Computed values

Compound	Space group	System	Method	Result
HfTaCrN3	Imm2	on the lattice of HfTaNbN3	GGA-PBEsol	average nearest-neighbour interatomic distance 2.134 angstrom; average distance from the Cr site to its 6 nearest neighbors 2.225 angstrom
Zr2InB	P63/mmc	+4.5% shear strain between [11-20] and [1-100]	r²SCAN	average nearest-neighbour interatomic distance 2.576 angstrom; shortest B nearest-neighbour distance 2.360 angstrom; maximum first-shell bond length around boron 2.401 angstrom
rocksalt hafnium(IV) carbide	#225	under biaxial strain of +1% in the (001) plane, other dimensions fixed	GGA-PBEsol	average nearest-neighbour interatomic distance 2.302 angstrom; shortest Hf nearest-neighbour distance 2.302 angstrom; maximum first-shell bond length around hafnium 2.325 angstrom
Nb3Mo5N8	#8	+1.6% [100] uniaxial strain, lateral dimensions fixed	GGA-PBE	average nearest-neighbour interatomic distance 2.191 angstrom; shortest N nearest-neighbour distance 2.175 angstrom; maximum first-shell bond length around nitrogen 2.249 angstrom
lithium indium double tungstate (LiInW2O8)	#15	shear strain of +4.5% between the [100] and [010] directions	GGA-PBEsol	average nearest-neighbour interatomic distance 1.885 angstrom; shortest W nearest-neighbour distance 1.788 angstrom; maximum first-shell bond length around tungsten 2.221 angstrom
Fe4Pd	#139	constrained to the Fe4Ni lattice	GGA-PBE	average nearest-neighbour interatomic distance 2.456 angstrom; average distance from the Pd site to its 12 nearest neighbors 2.576 angstrom
Ba2SnTiO6	Fm-3m	-3% uniaxial strain along [110], other dimensions held	GGA-PBEsol	average nearest-neighbour interatomic distance 2.131 angstrom; shortest Sn nearest-neighbour distance 2.051 angstrom; maximum first-shell bond length around tin 2.080 angstrom
AgAl	#156	constrained to the CoAl lattice	GGA-PBEsol	average nearest-neighbour interatomic distance 2.491 angstrom; average distance from the Ag site to its 12 nearest neighbors 2.629 angstrom
γ′-tetracobalt nitride	-	shear strain of +3.38% between the [001] and [110] directions	GGA-PBE	average nearest-neighbour interatomic distance 2.014 angstrom; shortest N nearest-neighbour distance 1.866 angstrom; maximum first-shell bond length around nitrogen 1.866 angstrom
WMo3N4	#164	under biaxial strain of +4.5% in the (0001) plane, other dimensions fixed	GGA-PBE	average nearest-neighbour interatomic distance 2.224 angstrom; shortest W nearest-neighbour distance 2.264 angstrom; maximum first-shell bond length around tungsten 2.264 angstrom
B20 RuGe	P213	+2% biaxial strain in the (111) plane, other dimensions held	GGA-PBE	average nearest-neighbour interatomic distance 2.485 angstrom; shortest Ru nearest-neighbour distance 2.465 angstrom; maximum first-shell bond length around ruthenium 3.054 angstrom
GaB2Al3P6	#157	constrained to the GaB2Al3As6 lattice	GGA-PBEsol	average nearest-neighbour interatomic distance 2.221 angstrom; average distance from the P site to the atoms in its nearest-neighbour shell 2.220 angstrom
Pt4Ni2Ge2Si	#38	under biaxial strain of -3% in the (001) plane, other dimensions fixed	GGA-PBEsol	average nearest-neighbour interatomic distance 2.361 angstrom; shortest Si nearest-neighbour distance 2.347 angstrom; maximum first-shell bond length around silicon 2.529 angstrom
sphalerite-type cadmium(II) telluride	-	under biaxial strain of +2.4% in the (001) plane, other dimensions fixed	GGA-PBE	average nearest-neighbour interatomic distance 2.912 angstrom; shortest Cd nearest-neighbour distance 2.912 angstrom; maximum first-shell bond length around cadmium 2.912 angstrom
Sr2Sn2As3Cl3	#8	under biaxial strain of -2.25% in the (100) plane, other dimensions fixed	rev-vdW-DF2	average nearest-neighbour interatomic distance 2.809 angstrom; shortest Sr nearest-neighbour distance 2.808 angstrom; maximum first-shell bond length around strontium 3.245 angstrom
Ga5PAs4	#160	under biaxial strain of +1% in the (0001) plane, other dimensions fixed	GGA-PBE	average nearest-neighbour interatomic distance 2.471 angstrom; shortest P nearest-neighbour distance 2.396 angstrom; maximum first-shell bond length around phosphorus 2.463 angstrom